DFT results

DD-RSH-CAM predicts that Sc replacing Si (Sc_Si) in 3C-silicon carbide [#216] has a shortest Sc–C bond length, q = 0 of 2.10 Å, a Δr(Sc) from the lattice site, q = 0 of 0.12 Å, a shortest Sc–C bond length, q = -1 of 2.10 Å and a Δr(Sc) from the lattice site, q = -1 of 0.01 Å.